DFT results

* Ti$_{4}$NbW$_{3}$Cu$_{4}$ intermetallic in Pmm2: HSE06 (remark: doubtful: it includes the strain energy of another functional's geometry) energy relative to the I4mm order 1.922 meV/atom